Calculated properties

At the rev-vdW-DF2//r2SCAN+rVV10 level, the reaction SiH2Cl2(g) → SiH2Cl* + Cl* (dissociative adsorption; SiH2Cl goes to the Ge atom and Cl to the Si atom) at two bonded surface atoms (bare Si and bare Ge) on otherwise H-terminated Si(110) (1.25 nm² surface cell) (remark: r2SCAN+rVV10 missed its lab check on barriers) shows a ΔE‡ (from the adsorbed state) of 0.22 eV, a ΔE‡ measured from the infinitely separated reactants of -0.13 eV, a reverse activation energy of 1.68 eV and a ΔE‡_overall, largest rise from any state to a subsequent one of 0.22 eV.
At the r2SCAN+rVV10 level, the reaction SiH3Cl(g) → SiH2Cl* + H* (dissociative adsorption; SiH2Cl goes to the Si rest atom and H to the Si adatom) at an adatom and the nearest rest atom (bare Si and bare Si) on clean Si(111)-2×2 with adatoms (1.54 nm² supercell) (remark: this method missed its lab check on barriers) shows an intrinsic activation energy (adsorbed state to transition state) of 0.52 eV, an energy of the activated complex with the isolated reactants taken as zero of 0.16 eV, a reverse activation energy of 2.16 eV and an effective activation barrier E_eff (maximum height of any state above any preceding state) of 0.52 eV.
At the r2SCAN+rVV10 level, the reaction O-H* + Hf(NEtMe)4 → O-Hf(NEtMe)3* + HNEtMe (Hf(NEtMe)4 = tetrakis(ethylmethylamido)hafnium) at a full inhibitor layer of trimethoxy(propyl)silane (bound by Si(nPr)(OMe)3 + H* → SiC5H13O2* + CH4O; 2.8 per nm²), less one molecule per cell, on amorphous SiO2 with 4.1 OH per 100 Å² of surface (1.45 nm² supercell) (remark: not checked against measurements; crowded by its periodic images; from a constrained structure, not a true saddle; one patch of a glass that a learned potential made; the slab has a lower form) shows a barrier height measured from the adsorbed state of 0.19 eV.
At the ωB97M-V//r2SCAN+rVV10 level, the reaction N-H* + Ru(tmm)(CO)3 → N-Ru(CO)3(tmm·H)* (Ru(tmm)(CO)3 = tricarbonyl(trimethylenemethane)ruthenium) on a-Si3N4 with 4.3 F/nm² and 4.3 NH/nm² (1.16 nm² supercell) (remark: r2SCAN+rVV10 missed its lab check on barriers; its edge-sharing tetrahedra may be unusually reactive; one patch of a glass that a learned potential made; the saddle may be that of another motion; the slab has a lower form) shows a barrier height measured from the adsorbed state of 1.67 eV and a transition-state level, with the zero of energy at the separated reactants of 0.94 eV.
According to RPBE//r2SCAN+rVV10, the reaction C5H5* + H* → CpH (ligand's removal by adsorbed hydrogen; following CpH → C5H5* + H*) on bare Ru(0001) (1.01 nm² cell) (remark: not checked against measurements) has an activation barrier of 0.79 eV, a reverse barrier from the adsorbed products of 0.31 eV and an overall reaction barrier, maximum energy rise from any state to a subsequent state, including product desorption of 1.27 eV.
At the RPBE//r2SCAN+rVV10 level, the reaction PH2* → PH* + H* (decomposition of an adsorbed fragment; the group's H moves to a surface Si atom that is two bonds from its site) at two neighbouring top atoms (Si-PH2 and bare Si) on otherwise H-passivated 4H-SiC(0001) (0.98 nm² surface cell) (remark: r2SCAN+rVV10 missed its lab check on barriers) shows an activation barrier of 0.35 eV and a reverse activation energy of 0.60 eV.
At the r2SCAN+rVV10 level, the reaction C4H11OSi* + H* → C4H12OSi at a full inhibitor layer of butylsilane (bound by SiH3(nBu) + H* → SiC4H11* + H2; 2.7 per nm²) on amorphous Al2O3 with 7.2 OH per nm² (1.11 nm² cell) (remark: this method missed its lab check on layers' densities and losses; one patch of a glass that a learned potential made; the reference surface relaxed to a lower form; the slab has a lower form) shows an activation energy of 0.48 eV, a ΔE_r (products adsorbed on the surface) of 0.36 eV, a reaction energy with products at infinite separation of 1.73 eV and an E_des of the gaseous product of 1.37 eV.
At the ωB97M-V//r2SCAN+rVV10 level, the ligand transfer F* + HCOOH → HCOO* + HF, which hands HCOO to a top Al atom (originally bonded to 5 F) on 5-coordinate surface site on α-AlF3(01-12) (1.92 nm² surface cell) (remark: r2SCAN+rVV10 missed its lab check on barriers; a lower path may exist) shows a barrier height measured from the adsorbed state of 1.74 eV, a relative energy of the transition state, with the separated reactants as zero of -0.35 eV and a reverse barrier from the adsorbed products of 1.69 eV.
At the rev-vdW-DF2//r2SCAN+rVV10 level, the reaction NH3(g) + CH3* → NH2* + CH4(g) (exchange with a surface group; the molecule's H atom bonds to the surface group's C atom, and the rest of the molecule stays on the surface) at a surface Ga atom on otherwise H-covered GaN(0001), with one Mg atom in the nearest like top site that isn't bonded to the site (H on three top atoms in four, a neighbouring Ga bears H, 1.05 nm² cell) (remark: not checked against measurements; other bonds change too; the surface rearranged as it relaxed) shows a forward barrier from the beginning of the reaction path of 1.40 eV, a ΔE‡ measured from the infinitely separated reactants of -0.12 eV and a reverse barrier from the adsorbed products of 0.53 eV.